When TiSc2CaP4 (P2/m, no. 10) is calculated with vdW-DF-cx (remark: doubtful: it includes the strain energy of another functional's geometry), the formation energy per atom is -1.33 eV/atom.
When TiVN2 (C2/m) is calculated with LAK, the N(E) within ~0.2 eV of E_F is 0.310 states/eV per atom.